{"formula": "In2P2S2SeTe5", "sg": "P1, No. 1", "xc": "SCAN+rVV10", "remark": "doubtful: it includes the strain energy of another functional's geometry", "excess enthalpy over a mechanical mixture of P1 InPSSe3 and P1 InPSTe3 [meV/atom]": 7.746}